Computed values

PBEsol gives rhenium replacing tungsten (next to 3 Mo, 2 Nb and 3 W) in monoclinic ordered NbW2.5Mo2.5 in C2/m (20% Re) a density of states within about 0.4 eV of the Fermi energy of 0.519 states/eV per atom. rMS-RPBEl gives Hf substituting for W (site 2 of 3) in NbW6Mo in Cmmm (1 in 24) a density of states within about 0.4 eV of the Fermi energy of 0.428 states/eV per atom. r²SCAN+D3(BJ) gives phosphorus replacing tellurium (6-fold site) in hexagonal Sb2Te in P-3m1 (1 in 12) a density of states within about 0.4 eV of the Fermi energy of 0.158 states/eV per atom. HSEsol predicts that nitrogen replacing boron (3-fold site) in orthorhombic B4 Cr1 Fe2 Mg1 in Pmmm (1 in 16) has a density of states within about 0.4 eV of the Fermi energy of 0.182 states/eV per atom, a spin polarization P close to the Fermi level of -21.65 %, a M_tot per cell of 26.79 μ_B and a largest single-site spin moment (m_max) of 2.541 μ_B. PBEsol gives a neutral Zr-on-Cu antisite in HfZrCu2Sn4 in P4mm (32-atom cell) a density of states within about 0.4 eV of the Fermi energy of 0.426 states/eV per atom. MS1 predicts that TbRuGa3 in Pm-3m has a density of states within about 0.4 eV of the Fermi energy of 0.530 states/eV per atom, a spin polarization P close to the Fermi level of -29.54 % and a largest single-site spin moment (m_max) of 5.837 μ_B. HSE06 predicts that iron replacing copper in monoclinic Al6 Cu1 Ru3 in C2 (1 in 4) has a density of states within about 0.4 eV of the Fermi energy of 0.240 states/eV per atom. OFR2 gives a neutral Mo vacancy (6-fold site) in Mo10Si5P in C2 (32-atom cell) a density of states within about 0.4 eV of the Fermi energy of 0.638 states/eV per atom. PBEsol predicts that iron replacing tin in niggliite (PtSn) (1 in 16) has a density of states within about 0.4 eV of the Fermi energy of 0.431 states/eV per atom, a spin polarization P close to the Fermi level of -15.12 %, a M_tot per cell of 3.532 μ_B and a largest single-site spin moment (m_max) of 3.301 μ_B. MGGAC gives a neutral titanium monovacancy (site 3 of 3) in trigonal C2 S2 Ti3 Zr1 in P3m1 (32-atom cell) a density of states within about 0.4 eV of the Fermi energy of 0.319 states/eV per atom. MS-PBEl predicts that sodium replacing aluminum in C16 Al2Cu (3.12% Na) (remark: doubtful) has a density of states within about 0.4 eV of the Fermi energy of 0.353 states/eV per atom. HSE12s gives monoclinic Cu2 La3 Zn7 in C2/m a density of states within about 0.4 eV of the Fermi energy of 0.515 states/eV per atom. rev-vdW-DF2 predicts that tetragonal Co2 Rh1 Ti1 in P4/mmm has a density of states within about 0.4 eV of the Fermi energy of 1.305 states/eV per atom. PBEsol predicts that SrGa6 in P4/mmm has a density of states within about 0.4 eV of the Fermi energy of 0.300 states/eV per atom. r2SCAN gives tetragonal Al2 Hf1 V1 in P4/mmm a density of states within about 0.4 eV of the Fermi energy of 0.669 states/eV per atom. HSE06+D3(BJ) gives trigonal Fe2 Te1 in P-3m1 a density of states within about 0.4 eV of the Fermi energy of 0.196 states/eV per atom, a spin polarization P close to the Fermi level of -69.49 % and a largest single-site spin moment (m_max) of 3.068 μ_B. LDA gives hexagonal Al1 Pt1 Zr1 in P-62c (remark: doubtful: the average over energy may be far from the value at the Fermi level itself, and can even change the other way) a density of states within about 0.4 eV of the Fermi energy of 0.478 states/eV per atom. HSE06 gives rhombohedral In2 Mn1 O6 Sn1 in R3 a density of states within about 0.4 eV of the Fermi energy of 0.006 states/eV per atom and a largest single-site spin moment (m_max) of 4.354 μ_B. HSE06 predicts that bromine replacing carbon in perovskite Ti3AlC (14.3% Br) has a density of states within about 0.4 eV of the Fermi energy of 0.537 states/eV per atom. optB88-vdW gives a neutral magnesium-on-rhodium antisite in tetragonal Au1 Mg2 Rh1 in P4/mmm (32-atom cell) a density of states within about 0.4 eV of the Fermi energy of 0.309 states/eV per atom. HSE06 gives a neutral nickel monovacancy in tetragonal Ca1 Ge2 Mg1 Ni1 in I-4m2 (25-atom cell) a density of states within about 0.4 eV of the Fermi energy of 0.302 states/eV per atom. BLYP gives silver replacing zinc (next to 5 Pd, 1 Ti and 8 Zn) in tetragonal Pd2 Ti1 Zn3 in P4mm (1 in 12) a density of states within about 0.4 eV of the Fermi energy of 0.573 states/eV per atom, a spin polarization P close to the Fermi level of 4.46 %, a M_tot per cell of 2.114 μ_B and a largest single-site spin moment (m_max) of 0.430 μ_B. r2SCAN gives Ga substituting for Al in WZnAl2 in I4/mmm (1 in 18) a density of states within about 0.4 eV of the Fermi energy of 0.078 states/eV per atom. HSE06 gives hexagonal Co1 Ga3 Ti2 in P6_3/mmc a density of states within about 0.4 eV of the Fermi energy of 0.290 states/eV per atom, a spin polarization P close to the Fermi level of -4.10 % and a largest single-site spin moment (m_max) of 1.624 μ_B.